Calculated properties

At the rigid-ion Morse (force field) level, ordered Sn0.5Ge0.5O2 (Cmmm) (+1% isotropic strain within the (001) plane) shows an energy relative to the unstrained cell of 3.064 meV/atom and a mean in-plane stress, positive in tension of 4.552 GPa.
At the CHGNet 0.3.0 (machine-learned potential) level, MoVN2 (P-3m1) ((0001) biaxial strain, ε_∥ = +3%, ε_⊥ = 0) shows an energy relative to the unstrained cell of 27.48 meV/atom and a mean in-plane stress, positive in tension of 14.68 GPa.
According to GFN1-xTB (tight binding), wurtzite GaP (P63mc) (+2.4% uniaxial strain along [11-20], other dimensions held) has an energy relative to the unstrained cell of 4.822 meV/atom and a uniaxial stress, positive in tension of 2.793 GPa.
According to SevenNet-0 (machine-learned potential), MnCo3 (R-3m) (-1% biaxial strain in the (0001) plane) has an energy relative to the unstrained cell of 2.851 meV/atom and a mean in-plane stress, positive in tension of -4.771 GPa.
According to r2SCAN, hexagonal La2O3 (P-3m1) (+1.5% biaxial strain in the (0001) plane) has an energy relative to the unstrained cell of 5.083 meV/atom and a mean in-plane stress, positive in tension of 3.234 GPa.
At the PET-MAD-S 1.6+D3(BJ) (machine-learned potential) level, trigonal selenium (P3221) ((0001) biaxial strain, ε_∥ = +2%, ε_⊥ = 0) (remark: doubtful: it relaxed to a cell whose proportions differ from the given one's by over 8%) shows an energy relative to the unstrained cell of 1.181 meV/atom and a mean in-plane stress, positive in tension of 0.314 GPa.
At the MACE-MPA-0 (machine-learned potential) level, L1₀-ordered AgAu (under uniaxial strain of -3% in the [100] direction) shows an energy relative to the unstrained cell of 4.811 meV/atom and a uniaxial stress, positive in tension of -3.129 GPa.
At the MACE-MPA-0 (machine-learned potential) level, Zr2Hf4C3N3 (Cm) (+2.4% isotropic strain within the (010) plane) shows an energy relative to the unstrained cell of 22.84 meV/atom and a mean in-plane stress, positive in tension of 11.89 GPa.
At the r2SCAN level, zirconium germanate (I-4m2) (-1.5% isotropic strain within the (110) plane) shows an energy relative to the unstrained cell of 4.703 meV/atom and a mean in-plane stress, positive in tension of -3.708 GPa.
At the PBEsol level, ordered Sc0.5In0.5N (P4/mmm) (under uniaxial strain of -0.5% in the [110] direction) shows an energy relative to the unstrained cell of 0.282 meV/atom and a uniaxial stress, positive in tension of -1.387 GPa.
According to LDA, HgCd5Se3Te3 (Cm) (under uniaxial strain of -0.5% in the [100] direction) has an energy relative to the unstrained cell of 0.080 meV/atom and a uniaxial stress, positive in tension of -0.185 GPa.
According to PBE, NbHf3O8 (I-42m) (under uniaxial strain of -1% in the [001] direction) has an energy relative to the unstrained cell of 1.089 meV/atom and a uniaxial stress, positive in tension of -2.675 GPa.
According to EAM (force field), Al12MoTaTi2 (P4/mmm) (shear strain of +1.5% between the [110] and [001] directions) (remark: doubtful: it relaxed to a cell whose proportions differ from the given one's by over 8%) has an energy relative to the unstrained cell of 0.350 meV/atom and a shear stress of 0.442 GPa.
According to PET-OMAD-S+D3(BJ) (machine-learned potential), zirconium tetraiodide (P2/c) (under uniaxial strain of +2.4% in the [100] direction) has an energy relative to the unstrained cell of 1.542 meV/atom and a uniaxial stress, positive in tension of 0.572 GPa.
At the PBE level, AlGaInN3 (P3m1) (-1.5% isotropic strain within the (0001) plane) shows an energy relative to the unstrained cell of 6.416 meV/atom and a mean in-plane stress, positive in tension of -5.349 GPa.
According to PBE+D3(BJ), W2O3S3 (Cmm2) (under uniaxial strain of +0.5% in the [010] direction) has an energy relative to the unstrained cell of 0.049 meV/atom and a uniaxial stress, positive in tension of 0.178 GPa.
According to PET-OMat-S (machine-learned potential), SnZr2HfO8 (Amm2) (shear strain of +4.5% between the [001] and [100] directions) has an energy relative to the unstrained cell of -0.800 meV/atom and a shear stress of 0.133 GPa.
According to PET-MAD-S 1.6 (machine-learned potential), orthorhombic distrontium silicide (+0.75% isotropic strain within the (010) plane) has an energy relative to the unstrained cell of 0.659 meV/atom and a mean in-plane stress, positive in tension of 0.436 GPa.
At the MACE-MPA-0 (machine-learned potential) level, Sn3PO4F3 (R3) (under uniaxial strain of +1.6% in the [1-100] direction) shows an energy relative to the unstrained cell of 0.305 meV/atom and a uniaxial stress, positive in tension of 0.322 GPa.
According to PET-OMAD-S (machine-learned potential), TiTaGeSi3 (C2) (-3.6% biaxial strain in the (100) plane) has an energy relative to the unstrained cell of 44.88 meV/atom and a mean in-plane stress, positive in tension of -14.78 GPa.
According to PET-OMAD-S (machine-learned potential), In2Ga3AlAs6 (P1) (-2.4% biaxial strain in the (001) plane) has an energy relative to the unstrained cell of 12.46 meV/atom and a mean in-plane stress, positive in tension of -3.518 GPa.
At the PET-OMat-S (machine-learned potential) level, Zr5CN4 (R-3m) (-0.8% isotropic strain within the (10-10) plane) shows an energy relative to the unstrained cell of 2.166 meV/atom and a mean in-plane stress, positive in tension of -3.554 GPa.
According to vdW-DF-C09, ordered Mg0.5Hg0.5Se (R3m) ((0001) biaxial strain, ε_∥ = +1.6%, ε_⊥ = 0) has an energy relative to the unstrained cell of 5.189 meV/atom and a mean in-plane stress, positive in tension of 1.794 GPa.
According to MACE-MPA-0 (machine-learned potential), Zn3O4 (Fd-3m) ((111) biaxial strain, ε_∥ = +2.4%, ε_⊥ = 0) has an energy relative to the unstrained cell of 10.53 meV/atom and a mean in-plane stress, positive in tension of 5.987 GPa.